1. La$_{2}$Ba$_{2}$O$_{2}$Se$_{2}$S [C2/m, No. 12]: r2SCAN+D3(BJ)-ATM average ε$_{∞}$ 4.873, n$_{avg}$ (long-wavelength limit, mean over directions) 2.208
2. Cu3Au-type Ni$_{3}$Mn: r2SCAN a 3.548 Å, density ρ 8.589 g/cm3, average nearest-neighbor distance 2.509 Å, shortest Ni–X distance (X in the first shell) 2.509 Å, longest Ni–neighbour distance in the first coordination sphere 2.509 Å [experiment: a = 3.58 Å (cP4)]
3. Mo2SnS6 [P-3m1], on the lattice of Hf2SnS6: r2SCAN+rVV10 total magnetic moment per atom 0.44 μ_B/atom
4. SrSb$_{2}$Sc$_{2}$O$_{7}$ [R32, No. 155]: AM05 reciprocal of the direction-averaged inverse hole effective mass 1.644 m0
5. Ga$_{2}$AgAsS$_{2}$ [I-4m2, No. 119], at 1 GPa: TASK calculated band gap 1.38 eV
6. gamma-CuTi-type AgTi: HSE06 DOS near E$_{F}$ (about ±0.2 eV) 0.303 states/eV per atom
7. AuZnSrBa$_{3}$ [Pmm2, No. 25]: AM05 DOS near E$_{F}$ (about ±0.4 eV) 1.216 states/eV per atom
8. In$_{2}$Pt$_{2}$Ba [I4/mmm, No. 139]: HSE06 formation energy from the elements -0.78 eV atom⁻¹
9. MoScB$_{2}$ [Amm2, No. 38]: LDA volume 11.0 Å3/atom
10. SnIn$_{3}$Au$_{2}$ [P-4m2, No. 115]: PET-OMat-S (machine-learned potential) bulk elastic modulus 45 GPa
11. FeCeGe$_{3}$ [I4mm, No. 107], at 2.5 GPa: LDA volume 16.8 Å3/atom
12. CuPt-type GaInAs$_{2}$: PBEsol (remark: without LO-TO splitting) highest phonon wavenumber at q = 0 (without LO–TO splitting) 246 1/cm
13. Al$_{4}$GaAs$_{5}$ [I-4, No. 82]: PBEsol formation energy from the elements -0.41 eV atom⁻¹
14. VAlO$_{4}$ [F-43m, No. 216]: PBEsol average electron effective mass 3.26 m0
15. Mg3BN3 [P4/mmm]: PET-MAD-S 1.6 (machine-learned potential) bulk elastic modulus 118 GPa
16. Al$_{2}$MoW [Pm, No. 6], on the lattice of WMoNi2: AM05 DOS near E$_{F}$ (about ±0.2 eV) 0.439 states/eV per atom
17. AuAg$_{3}$Ca$_{4}$P$_{4}$ [Imm2, No. 44]: PBEsol calculated band gap 0.00 eV
18. CSi3 [P-3m1]: GFN1-xTB (tight binding) volume 16.3 Å3/atom
19. IrW$_{3}$ [Pm-3n, No. 223]: r2SCAN (remark: without LO-TO splitting) highest phonon wavenumber at q = 0 (without LO–TO splitting) 252 1/cm
20. PbSn$_{5}$As$_{6}$ [Cm, No. 8]: LDA (remark: doubtful: it includes the strain energy of another functional's geometry) formation energy from the elements 0.00 eV atom⁻¹
21. PdScSi [Pnma, No. 62]: PBEsol DOS near E$_{F}$ (about ±0.4 eV) 0.640 states/eV per atom, Voigt–Reuss–Hill shear modulus 59.29 GPa, aggregate Young's modulus Y (VRH) 155.6 GPa, Voigt-Reuss-Hill Poisson ratio ν$_{VRH}$ 0.312, v$_{L}$ (polycrystal) 5.939 km/s, polycrystalline transverse sound velocity 3.102 km/s
22. Ba$_{4}$Ge$_{2}$SeS$_{7}$ [P1, No. 1]: GAM (remark: doubtful) reciprocal of the direction-averaged inverse hole effective mass 0.740 m0
23. Al$_{2}$Zr [P6/mmm, No. 191]: HSE06 volume 17.9 Å3/atom
24. wurtzite GaP, -0.8% uniaxial strain along [11-20]: LDA strain energy 0.604 meV atom⁻¹, uniaxial stress σ (positive in tension) -1.158 GPa